| Compound | Case | Functional | Remark | Energy required for removal at the least strongly held site found, any ligands being taken from the surface [eV] |
|---|---|---|---|---|
| pristine GaAs(110) after adsorption of 2.2 HCl/nm² | removal of one surface atom as AsCl3(g), cell area 1.35 nm² | rev-vdW-DF2//r2SCAN+rVV10 | not checked against measurements; an upper bound | 4.95 |